First-principles data

With r2SCAN+rVV10, we obtain for the band of the symmetric C-H stretch of CH3 bonded to Al (one mode per cell) at the reacting site after the step AlMe2(OiPr) → AlMe(OiPr)* + Me* on clean Mo(110) surface (cell area 1.1 nm²) (remark: such values missed their lab check in r2SCAN+rVV10; the product may have lower forms) a harmonic wavenumber of 3001 cm-1, an anharmonic wavenumber (Morse estimate) of 2874 cm-1 and a harmonic wavenumber with D in place of H of 2154 cm-1.
With HSE06 ΔSCF on r2SCAN+rVV10 geometries, we obtain for a C atom (bonded to H and 2 C; C-C 1.36 to 1.44 Å; one of 2 alike) of intact adsorbed MgCp2 on dehydrated amorphous SiO₂ with strained, exposed Si sites and 1.4 free OH/nm² (adsorption density 0.69 nm⁻²) (remark: its lab check passed, but had no case like this; one small patch, and a learned potential made the glass; the surface is metastable, as it has a lower form; partly dissociated, with a bond stretched by over 18%; at best metastable, as a reacted form is lower) a core-level C 1s binding energy (from the vacuum level of the adsorbate-free surface, calibrated to one measured line) of 290.79 eV.
With r2SCAN on HSE06 geometries, we obtain for the Zr_Hf–Oᵢ pair in monoclinic HfO₂ [P2₁/c] (charge +1, spin 1/2, about C1 symmetry, nucleus: Hf with 8 O at 2.04 to 2.78 Å, 2.78 Å from the atom with the most spin) (remark: this charge is never the stable one) a net spin on the atom (in its Voronoi cell) of -0.002 electrons.
Calculations on the reaction AlH(CH3)I* → Al(CH3)I* + H* on Al/Cu-terminated θ-CuAl2(101) with r2SCAN+rVV10//rev-vdW-DF2 (remark: the same calculation in rev-vdW-DF2 missed its lab check) yield an activation barrier from the adsorbed reactant of 0.26 eV and an energy of the transition state relative to the gas-phase reactant of -1.68 eV.
With rev-vdW-DF2, we obtain for the elementary step CH₂NH₂* → CH₂NH* + H* on the Al/Cu-terminated η2-CuAl(001) surface, with cell axes ordered b < c < a a N-H distance in the transition state (breaking bond) of 1.71 Å, a magnitude of the transition state's imaginary frequency (rigid slab) of 846 cm-1, a net Bader charge on the adsorbate in the transition state of -1.59 e and a zero-point correction to the forward barrier of -0.25 eV.
Calculations on Ge–H oxidation in GeH₂(SiH₃)–H (SiGe model cluster) by ClO⁻(aq) (oxidation in a single elementary step, 1 molar etchant, 3 more waters included explicitly) with ωB97M-V/C-PCM//B3LYP-D4 (remark: this method missed its lab check) yield a Gibbs energy of the reactant complex relative to the separated reactants (25 °C) of 40.3 kJ/mol, a Gibbs energy of the transition state relative to the separated reactants (Ge-O forms, H-O forms, Ge-H breaks and O-Cl breaks, 25 °C) of 134.1 kJ/mol and a Gibbs energy of the product complex relative to the separated reactants (25 °C) of -314.4 kJ/mol.
With rev-vdW-DF2, we obtain for an ordered monolayer of the carboxylic acid C7H6O2 (R-COOH → RCOO* + ½ H2, R = phenyl) on clean RuAl(110) surface (surface density 3.19 molecules per nm², 2 in each cell) (remark: not checked against measurements; r2SCAN+rVV10's magnetism here may be an artefact) a work function of the uncoated surface of 4.95 eV.
Calculations on an adsorbed Mn monomer at a type-B step (triangular microfacet) on Hf(0001) with transition-state theory on RPBE with PBEsol's prefactor (remark: the same calculation in r2SCAN+rVV10 missed its lab check on barriers; functionals disagree on its spin; the prefactor is assumed, and may be tenfold off) yield a rate per path of descending the step by exchange (25 °C) of 290 s⁻¹, a rate per path of descending the step by exchange (100 °C) of 27000 s⁻¹, a rate per path of descending the step by exchange (250 °C) of 4.6e+06 s⁻¹ and a rate per path of descending the step by exchange (400 °C) of 8.1e+07 s⁻¹.
Calculations on La₂O₃ [P3̄m1] (A-type, tensile strain applied along [21̄1̄0], all other stresses kept at zero) with r2SCAN meta-GGA (remark: past the first instability in r2SCAN) yield a lowest phonon frequency (over a small supercell's wavevectors without the translations, negative if imaginary, at 7.5% tensile strain) of -0.94 THz, a lowest phonon frequency (over a small supercell's wavevectors without the translations, negative if imaginary, at 10% tensile strain) of -1.71 THz, a lowest phonon frequency (over a small supercell's wavevectors without the translations, negative if imaginary, at 15% tensile strain) of -2.84 THz and a lowest phonon frequency (over a small supercell's wavevectors without the translations, negative if imaginary, at 25% tensile strain) of -4.50 THz.
Calculations on a C atom (in a molecule with no bond to the surface; bonded to 3 H and C; one of 2 alike) of intact adsorbed SiMe3(NEt2) on hydroxylated α-Al₂O₃(0001) termination with 15.3 μ-OH/nm² (adsorption density 0.73 nm⁻²) with r2SCAN on r2SCAN+rVV10 geometries yield a Bader charge of C (ground state) of 0.08 e, a Bader charge of C (with the core hole, counting its charge) of -1.08 e and an adsorbate's gain of Bader electrons with the core hole (which overstates the charge transfer) of 0.05.
Calculations on a slab model of the monoclinic Hf₀.₅Zr₀.₅O₂ (1̄11) surface (P21/c, free-standing, 6 cation layers) (Hf and Zr in alternate planes, 2×1 cell, bare, doped with 2 Y for Hf and 1 O vacancy per 88 Å² cell, dopants in the outermost cation layer) with one-shot HSE06 on r2SCAN+rVV10 orbitals and geometries (remark: not checked against measurements) yield a solution energy (taking up bixbyite Y2O3 and giving off monoclinic HfO2) of -0.386 eV per Y.
With r2SCAN+rVV10, we obtain for an individual manganese atom adsorbed on the (111) surface of iridium under an equibiaxial compressive strain of 3% (remark: not checked against measurements) a hopping diffusion barrier in the easiest direction of 0.149 eV.
With r2SCAN+rVV10//rev-vdW-DF2, we obtain for NbCl₅* ⟶ NbCl₄* + Cl* on a 7.8 nm⁻² Cl-precovered, Si-terminated NbSi₂(101̄2) surface (surface cell area 1.53 nm²) (remark: the same calculation in rev-vdW-DF2 missed its lab check on clean surfaces' barriers; the surface itself rearranges; the layer has a lower arrangement that the search missed; the saddle has no imaginary mode on a rigid slab; the layer rearranges into a higher form than its reference, and a lower one may exist) an activation barrier from the adsorbed reactant of 2.51 eV.
With DFT (PBEsol), we obtain for random substitution of rhodium by tantalum in Rh [Fm3̄m] (defect-to-lattice-site ratio 2.9:100) a root-mean-square displacement of the atoms from their lattice sites of 0.02 Å and a largest principal strain against the perfect crystal at equal volume (in any cell, uncertain by up to 2 points) of 0.1 %.
With HSE06 at r2SCAN's lattice, we obtain for the Mg_Sc–N_O pair in cubic O₃Sc₂ (charge +3, C1 symmetry, local vibrational mode: the highest of 2, mainly a stretch of O-N) (remark: its lab check passed, but had no case like this) a harmonic wavenumber of 1208 cm-1.
With r2SCAN molecular dynamics, we obtain for one impact of a neutral 5 eV F atom on clean TiN(100) surface (incident along the normal, aimed at a point 0.1 Å from the highest Ti atom, on a line that passes 0.10 Å from Ti 0.2 Å below the top and 0.10 Å from N 2.2 Å below the top, slab at 0 K) (remark: one trajectory, not a mean) a greatest depth of the F (below the host's highest atom, negative above it) of -1.17 Å, a closest approach of the projectile to any N atom of 2.42 Å and a closest approach of the projectile to any Ti atom of 1.28 Å.
Calculations on Ga_Hf defect near the interface between amorphous HfO₂ and the amorphous InGaZn₄O₇ beneath it (8-coordinated site (all O) in amorphous HfO₂, 2.1 Å away from interface 2) with TASK (remark: one site in one model; involves a charge at which the stack's own anions bond to each other; the same calculation in HSE06 missed its lab check) yield an effective correlation energy U (charge +1) of 1.05 eV and an effective correlation energy U (charge 0) of -0.58 eV.
Calculations on the Os_Ga defect in AsGa (spin state with total moment 1 μB for defect charge 0 and 2 μB for defect charge -1) with HSE06 hybrid DFT (remark: the spin is unsure) yield a mass-weighted displacement ΔQ between the charge states (0/-1) of 2.68 amu^½ Å and a largest displacement of an atom between the charge states (0/-1) of 0.10 Å.
Calculations on outward diffusion of H at the W(100) surface (1.2 H atoms/nm², from its most stable site 2.15 to 4.3 Å deep to that up to 2.15 Å deep) with rev-vdW-DF2 (remark: this method missed its lab check) yield an overall barrier (without zero-point energy) of 0.36 eV, a zero-point correction to the barrier of -0.06 eV and a rate prefactor (300 °C) of 1.1e+13 s⁻¹.
Calculations on a bilayer of MoSSe (Se-Mo-S from the bottom) on MoSSe (S-Mo-Se from the bottom) in AbA BcB stacking (under a vertical pressure of 1 GPa, sites lettered from the bottom, anions in capitals) with HSE06 on r2SCAN+rVV10 geometries (remark: not checked against measurements) yield a splitting of the top two valence bands at K of 56 meV and a mean electrostatic potential at the upper layer's atoms minus the lower's of -44.3 mV.
Calculations on a neutral S atom on Si's site in hydrogen-covered silicon (001)-2×1 surface with its in-plane lattice parameter changed by −1.5% (2.29 nm² surface cell) with RPBE//r2SCAN+rVV10 (remark: r2SCAN+rVV10 missed its lab check; includes a rearrangement of the surface) yield a segregation energy from the ninth atomic layer to the top atomic layer (negative if favourable) of -0.46 eV and a segregation energy from the ninth atomic layer to the third atomic layer (under a dimer row) (negative if favourable) of -0.40 eV.
With r2SCAN with semicore states, we obtain for a Zn atom (bonded to 5 O at 2.02 to 2.18 Å) in amorphous ternary oxide containing gallium and zinc in a mole ratio of 1 to 1 (sample 8, generated by quenching, no defect introduced) (remark: such values missed their lab check; a learned potential made the glass) a quadrupole coupling C_Q of ⁶⁷Zn of 16.2 MHz.
Calculations on an O atom (bonded to 3 Ga at 1.82 to 2.01 Å) in a-InGaZnO (In:Ga:Zn = 1:4:1) (sample 6, generated by quenching, no defect introduced) with LAK on r2SCAN geometries (remark: such values missed their lab check; a learned potential made the glass) yield a quadrupole coupling C_Q of ¹⁷O of 3.53 MHz.
Calculations on an isolated Pd adatom on H-terminated Ge(100)-(2×1) (one H per dimer atom) with rev-vdW-DF2 (remark: the same calculation in r2SCAN+rVV10 missed its lab check on metal adatoms; the adatom is metastable, as it's lower once it enters or rearranges the surface) yield an adsorption energy from the free atom (negative if bound) of -3.048 eV.
With G0W0@ωB97X-D3(BJ)//ωB97X-D3(BJ), we obtain for gaseous FeCpMe(CO) (name: carbonyl(cyclopentadienyl)(methyl)iron) (remark: not checked against measurements) a binding energy of occupied level 1 (counted from the highest, with levels of like energy grouped) of 7.6 eV, a binding energy of occupied level 2 (counted from the highest, with levels of like energy grouped) of 7.8 eV, a binding energy of occupied level 3 (counted from the highest, with levels of like energy grouped) of 7.9 eV, a binding energy of occupied level 4 (counted from the highest, with levels of like energy grouped) of 8.9 eV, a binding energy of occupied level 5 (counted from the highest, with levels of like energy grouped) of 9.2 eV and a binding energy of occupied level 6 (counted from the highest, with levels of like energy grouped) of 9.2 eV.
Calculations on the metal with the most spin at an O vacancy holding one H (charge 0; with one electron trapped on metals) in amorphous ternary oxide containing gallium and zinc in a mole ratio of 5 to 1 with HSE06 on r2SCAN geometries (remark: not checked against measurements; a learned potential made the glass; this method's Ga and In couplings were 30 to 70% too small in two measured radicals; the isotropic part lacks core polarization; such forms are almost never the stable ones; some sites may ionize in a larger cell; some sites aren't minima in HSE06) yield an isotropic ⁶⁹Ga hyperfine coupling (mean over 32 sites where that is Ga) of 2376 MHz, an isotropic ⁶⁹Ga hyperfine coupling (lowest of 32 sites where that is Ga) of 972 MHz, an isotropic ⁶⁹Ga hyperfine coupling (highest of 32 sites where that is Ga) of 4889 MHz, a scatter (1σ) of the isotropic ⁶⁹Ga hyperfine coupling (over 32 sites where that is Ga) of 1145 MHz, an isotropic ⁶⁹Ga hyperfine coupling (mean over the 22 sites where it's bonded to 3 O) of 2409 MHz and an isotropic ⁶⁹Ga hyperfine coupling (mean over the 6 sites where it's bonded to 3 O and 1 H) of 2181 MHz.
Calculations on Y- and Mo-codoped o-Hf₀.₅Zr₀.₅O₂ (Pca2₁), Y at 12.5% and Mo at 6.25% of the cation sublattice (no applied stress, Hf₁₃Zr₁₃Y₄Mo₂O₆₄ quasirandom supercell (one configuration), homogeneous reversal via polar-spacer layer interchange) with DFT (PBEsol) (remark: not checked against measurements) yield a switching barrier of 25.7 meV per formula unit, an energy of the reversed state relative to the start, with the dopants left in place of 5.5 meV per formula unit and a spontaneous polarization (half the charge switched along c) of 47.2 μC/cm².
With r2SCAN ΔSCF on HSE06 geometries, we obtain for a Hf atom (bonded to 6 O at 2.00 to 2.20 Å; 3.0 Å from the defect's centre; 0.5 Å into the amorphous HfO2 from the interface) at an O vacancy with added N (charge +5; 0.4 Å into the amorphous In2O3 from the interface) in a stack of all-amorphous HfO₂-on-In₂O₃ stack (remark: atoms' shifts narrowly missed their lab check; one small model of the interface; includes a wider rearrangement of the stack; an unsure alignment; atoms move off their sites; the passivant doesn't stay bonded at the defect; a lower structure may be missing; the frozen core made Hf's shifts 21% too large in test molecules) a core-level Hf 4f binding-energy shift (relative to the same atom without the defect) of 0.18 eV.
Calculations on Zn on In's site next to interstitial F in bixbyite In2O3 [Ia-3] (charge -1, spin 1/2, on the In site with 6 O at a mean 2.18 Å, about C1 symmetry, nucleus: In with 6 O at 2.13 to 2.27 Å, 2.27 Å from the atom with the most spin) with r2SCAN on HSE06 geometries (remark: the isotropic part lacks core polarization) yield an isotropic ¹¹⁵In hyperfine coupling a of -75.8 MHz and an axial ¹¹⁵In hyperfine coupling b (A∥ = a + 2b) of -2.35 MHz.
With r2SCAN meta-GGA, we obtain for polar orthorhombic (Pca21) ZrO2 with Ba on 6.25% of the cation sites and Ta on 12.5% of the cation sites (stress-free, one quasi-random Zr26Ta4Ba2O64 cell, single domain, axis 1 the long one and 3 along the polarization as counted from fluorite) (remark: not checked against measurements) an elastic constant C44 of 79 GPa, an elastic constant C55 of 66 GPa and an elastic constant C66 of 96 GPa.
With r2SCAN meta-GGA, we obtain for the Si_Y–V_O pair in cubic O₃Y₂ [Ia3̄] (Y site (6 × O, 2.25–2.33 Å), q = +3) a Bader charge of Y (one atom 4.6 Å from the defect's centre) of 2.20 e.
Calculations on W on Si's site near the interface of SiO2 on Si(001) (model 3) (4-coordinated site (all O) in amorphous SiO₂, 1.4 Å away from interface 2) with HSE06 hybrid DFT (remark: one site in one model; one charge is only metastable; includes a wider rearrangement of the stack; this method missed its lab check) yield a transition level above valence band of Si (0/-1) of 1.86 eV, a transition level below conduction band of Si (0/-1) of -0.73 eV, a transition level above valence band of amorphous SiO2 (0/-1) of 5.92 eV and a transition level below conduction band of amorphous SiO2 (0/-1) of 1.55 eV.